DFT results

MgMnSi (space group P4/nmm) / GGA-PBEsol / transverse wave speed c_T in a polycrystalline solid 3.707 km s⁻¹ / elastic Debye temperature θ_D 496.9 K
ordered PbS0.2Te0.8(010) slab (space group C2/m), film thickness 9.0 Å / r²SCAN / ionization potential (IP) 4.79 eV
ordered In0.5Al0.5As0.25Sb0.75(010) slab (space group P1), film thickness 8.8 Å / HSE / calculated bandgap energy 1.38 eV
wurtzite-stannite Ag2ZnGeS4, Cd at the Zn position, 1/4 substitution / HSE / calculated widest gap in the density of states around E_F 1.870 eV / calculated ε(lowest unoccupied) − ε(highest occupied) 1.870 eV; vs measured: undoped Ag2ZnGeS4 (tetragonal, I-42m): band gap 2.5 eV
Y2Co17 (space group R-3m), Pd at the Co position (14-fold site), 1/34 substitution / r²SCAN / electronic density of states near the Fermi level (within about 0.4 eV) 0.884 states/eV per atom / electron spin polarization in an energy window around E_F -66.86 % / total magnetic moment per cell 55.93 μ_B / highest spin moment of any atom 1.955 μ_B
NbVMo8Si6 (space group C2), neutral Si vacancy (next to 8 Mo, 1 Nb and 1 V), 32 atoms per supercell, pure elements as reference / GGA-PBEsol / formation energy E_f 3.57 eV
Ag4Cu3Pd3 (space group Cmmm) / EAM (force field) / bulk modulus B 137 GPa
CsRbPdSe2(100) slab (space group Imm2), film thickness 7.6 Å / HSE / calculated smallest direct gap 1.249 eV
Ti4SiC2 (space group Cmcm) / PET-OMAD-S (machine-learned potential) / arithmetic mean of the Voigt and Reuss shear moduli 108.5 GPa / Hill Young's modulus E_H 269.7 GPa / highest zone-center phonon frequency of the computed cell 617.5 1/cm / Poisson's ratio from the Hill-averaged bulk and shear moduli 0.243 / longitudinal sound speed in the polycrystalline material 8.283 km s⁻¹ / transverse wave speed c_T in a polycrystalline solid 4.828 km s⁻¹
Ba3PbO4 (space group Amm2) / SevenNet-l3i5+D3(BJ) (machine-learned potential) / cell volume per atom 21.0 A^3/atom
CuAsTe3 (space group P21) / r²SCAN / cell length a 4.262 angstrom / b-axis length 7.056 angstrom / unit-cell parameter c 9.671 angstrom
MgGa2 (space group I4/mmm), Al substituting for Mg, 1 in 9 / GGA-PBEsol / substitution energy 0.33 eV
Li2Bi2ZrO4Se2 (space group I4/mmm) / GGA-PBEsol / cell volume per atom 15.3 A^3/atom
Sc3CoAg2 (space group Cmmm), neutral Sc vacancy (14-fold site), 36-atom cell / r2SCAN+rVV10 / electronic density of states near the Fermi level (within about 0.4 eV) 0.694 states/eV per atom
Co3SiGe (space group Cm) / MACE-MPA-0 (machine-learned potential) / cell volume per atom 12.2 A^3/atom
SrLaAgSeTe2 (space group Cmcm) / r2SCAN+D3(BJ)-ATM / calculated widest gap in the density of states around E_F 1.361 eV / calculated ε(lowest unoccupied) − ε(highest occupied) 1.361 eV